Computed values

Within r²SCAN, NbZrTiN2 [No. 160] is found to have a volumetric mass density of 6.810 g/cm3, an average nearest-neighbor distance ⟨dNN⟩ of 2.181 Å, a lattice constant a of 3.116 Å, a lattice constant c of 22.61 Å and a ⟨dNN⟩ (Ti site, 3-fold coordination) of 2.131 Å.